DFT results

Crystal & Symmetry & System & Functional & Lowest optical phonon at the zone centre (negative if imaginary) [cm⁻¹] \\
\hline
rhombohedral AgInSe2 (silver indium selenide) & R-3m & biaxially strained by +1.5% in the (11-20) plane & MACE-MPA-0 (machine-learned potential) & 33.84 \\
zinc-blende MgSe & F-43m & -2.25% biaxial strain in the (110) plane & DFT-r2SCAN & 280.1 \\
tetragonal AgIrSr2C & P4/mmm & - & MACE-MPA-0 (machine-learned potential) & 37.22 \\
Sn5S2Se2Te & R3m & +2.4% biaxial strain in the (10-10) plane & DFT-PBEsol & -47.15 \\